{"compound": "tetragonal AlB2N2P", "space_group": "I-4m2", "system": "(100) surface plane, slab thickness = 5.9 Å", "method": "PET-OMat-S (machine-learned potential)", "remark": "doubtful: the cells may differ in a second way, such as a distortion that only some of them made, so their differences needn't come from the stated change", "γ_surf [J/m²]": 0.84}
{"compound": "tetragonal LaAg2Al2", "space_group": "P4/nmm", "system": "neutral silver vacancy defect (VAg) (5-fold site), 40-atom simulation cell, with respect to the elemental phases", "method": "DFT (r2SCAN)", "defect formation enthalpy ΔH_f [eV]": 1.07}
{"compound": "tetragonal BaZn3Ga", "space_group": "I4mm", "system": "(100) surface plane, slab thickness = 4.5 Å", "method": "DFT (r2SCAN)", "γ_surf [J/m²]": 0.80}
{"compound": "stannite Cu2HgSnSe4", "space_group": "I-42m", "system": "Si substituting for Sn, 1 in 5", "method": "DFT (r2SCAN)", "computed energy separation between the highest filled and lowest empty states [eV]": 0.000}
{"compound": "trigonal lithium hexafluorozirconate", "space_group": "P-31m", "system": "(10-11) surface plane, slab thickness = 6.3 Å", "method": "HISS", "E_vac − E_VBM [eV]": 12.46}
{"compound": "monoclinic Ga8As7Sb", "space_group": "Pm", "system": "neutral arsenic vacancy defect (VAs) (site 4 of 7), 32-atom simulation cell, with respect to the elemental phases", "method": "r2SCAN+D3(BJ)", "remark": "doubtful: it includes the strain energy of another functional's geometry", "defect formation enthalpy ΔH_f [eV]": 3.62}
{"compound": "trigonal Sc2Se", "space_group": "P-3m1", "method": "MN15-L", "DOS within ~0.4 eV of E_F [states/eV per atom]": 1.031}
{"compound": "orthorhombic In4Bi2SeS", "space_group": "F222", "method": "DFT (r2SCAN)", "DOS within ~0.4 eV of E_F [states/eV per atom]": 0.294, "mixing energy relative to In2BiSe and In2BiS in the I41/amd structure [meV/atom]": 1.784}
{"compound": "hexagonal Pd2AsTe", "space_group": "P-6m2", "system": "(11-20) surface plane, slab thickness = 6.0 Å", "method": "DFT (r2SCAN)", "workfunction [eV]": 4.92}
{"compound": "hexagonal MnFe2Co", "space_group": "P-6m2", "method": "DFT (r2SCAN)", "remark": "doubtful", "cell volume per atom [Å³ per atom]": 12.4}
{"compound": "orthorhombic CsAuS", "space_group": "Cmcm", "system": "(100) surface plane, slab thickness = 10.4 Å", "method": "TM", "conduction band minimum below the vacuum level [eV]": 2.16}
{"compound": "orthorhombic Sr2CaIr", "space_group": "Pnma", "system": "(010) surface plane, slab thickness = 9.7 Å", "method": "hybrid DFT (HSE06)", "DOS within ~0.2 eV of E_F [states/eV per atom]": 0.321}
{"compound": "monoclinic In4GaAlSb6", "space_group": "C2", "method": "DFT (r2SCAN)", "a-axis length [Å]": 8.121, "lattice parameter b [Å]": 24.37, "unit cell dimension c [Å]": 3.191}
{"compound": "orthorhombic In2PAs", "space_group": "Pmn21", "system": "(110) surface plane, slab thickness = 8.2 Å", "method": "hybrid DFT (HSE06)", "γ_surf [J/m²]": 0.79}
{"compound": "hexagonal Hf3N", "space_group": "P6322", "system": "neutral neon interstitial defect (Ne(i)), cell size N_atoms = 24", "method": "revTPSS", "remark": "doubtful: the average over energy may be far from the value at the Fermi level itself, and can even change the other way", "DOS within ~0.4 eV of E_F [states/eV per atom]": 0.488}
{"compound": "rhombohedral BaAl2B2O7", "space_group": "R32", "method": "HSE06+BSE", "binding energy E_b of the lowest-energy direct exciton [eV]": 1.212, "energy of the lowest optically active exciton [eV]": 5.223, "energy at which optical absorption first reaches 10 per micrometre [eV]": 5.131, "R at 589 nm [%]": 5.979, "n(589 nm)": 1.647}
{"compound": "tetragonal ZrIrPtZn", "space_group": "I-4m2", "system": "hafnium substitutional on zirconium (HfZr), substituted fraction x = 1/8", "method": "BEEF-vdW", "substitution energy E_sub [eV]": -0.15}
{"compound": "Ga3Al2P3Sb2", "space_group": "R3m", "system": "Se substituting for Sb (next to 4 Ga), 1 in 8", "method": "DFT (r2SCAN)", "DOS within ~0.4 eV of E_F [states/eV per atom]": 0.160}
{"compound": "monoclinic SnGeSb3O10", "space_group": "C2", "method": "SevenNet-l3i5 (machine-learned potential)", "Voigt–Reuss–Hill shear modulus [GPa]": 30.13, "VRH Young's modulus [GPa]": 82.80, "ω_max(Γ) of the simulation cell [cm^-1]": 620.6, "Poisson's ratio (Hill)": 0.374, "isotropic aggregate V_P [km/s]": 4.975, "polycrystalline transverse sound velocity [km/s]": 2.232}
{"compound": "MnP-type WP", "space_group": "Pnma", "system": "Ag substituting for W, 1 in 16", "method": "DFT (r2SCAN)", "substitution energy E_sub [eV]": 2.18}
{"compound": "MgAgAs-type LuPtSb", "system": "arsenic substitutional on antimony (AsSb), substituted fraction x = 1/8", "method": "hybrid DFT (HSE06)", "remark": "doubtful: it includes the strain energy of another functional's geometry", "substitution energy E_sub [eV]": 0.47}
{"compound": "monoclinic Pt4Ag2Se5S", "space_group": "Cm", "method": "hybrid DFT (HSE06)", "average electron effective mass [m₀]": 0.25}
{"compound": "orthorhombic lithium metal", "space_group": "Immm", "system": "substitutional hafnium dopant (HfLi), substituted fraction x = 1/48", "method": "DFT (PBEsol)", "a-axis length [Å]": 3.046, "lattice parameter b [Å]": 3.028, "unit cell dimension c [Å]": 4.322, "mean distance between the dopant and its 12 nearest neighbours [Å]": 3.034, "change in average atomic volume [%]": -1.300}
{"compound": "monoclinic Y2Pt2In3", "space_group": "C2/m", "system": "neutral indium antisite on the platinum site (InPt), cell size N_atoms = 28", "method": "DFT (PBEsol)", "DOS within ~0.4 eV of E_F [states/eV per atom]": 0.559}
{"compound": "Cu2InGaSe4", "space_group": "I-42m", "system": "Cd substituting for Ga, 1 in 4", "method": "rSCAN", "remark": "doubtful: it includes the strain energy of another functional's geometry", "substitution energy E_sub [eV]": 0.50}
{"compound": "La3AlO", "space_group": "Pm-3m", "method": "DFT-LDA", "DOS within ~0.4 eV of E_F [states/eV per atom]": 0.595}
{"compound": "Pt2Pd8Sn", "space_group": "P-1", "system": "neutral Pd vacancy (site 1 of 4), 33-atom cell, from the pure elements", "method": "SOGGA11", "remark": "doubtful: it includes the strain energy of another functional's geometry", "defect formation enthalpy ΔH_f [eV]": 0.98}
{"compound": "cubic FrSrF3", "space_group": "Pm-3m", "system": "neutral fluorine vacancy defect (VF), cell size N_atoms = 35", "method": "DD-r2SCANH", "computed largest gap near E_F [eV]": 7.451, "computed energy separation between the highest filled and lowest empty states [eV]": 2.945, "net spin magnetic moment per cell [μB]": 1, "maximum spin magnetic moment on a single atom [μB]": 0.027}
{"compound": "tetragonal Ra2TeH2", "space_group": "I4/mmm", "system": "(101) surface plane, slab thickness = 8.5 Å", "method": "hybrid DFT (HSE06)", "γ_surf [J/m²]": 0.42}
{"compound": "Pd2Sn3", "space_group": "P63/mmc", "system": "Ag substituting for Pd, 1 in 12", "method": "DFT (PBEsol)", "substitution energy E_sub [eV]": 1.25}
{"compound": "orthorhombic silver aluminium sulfide", "space_group": "Pna21", "method": "optB88-vdW", "remark": "doubtful: it includes the strain energy of another functional's geometry", "formation energy from the elements [eV/atom]": -1.00}
{"compound": "cubic rubidium hexaiodopalladate", "system": "cesium substitutional on rubidium (CsRb), substituted fraction x = 1/8", "method": "hybrid DFT (HSE06)", "computed largest gap near E_F [eV]": 0.728, "computed energy separation between the highest filled and lowest empty states [eV]": 0.728}